Calculated properties

amorphous Si10Se90 by r2SCAN+rVV10 (remark: a learned potential made the glass; this method failed its lab check; its conductivities tend to be low) -> Allen-Feldman thermal conductivity at 300 K 0.124 W/(m K), thermal diffusivity at 300 K 0.0994 mm²/s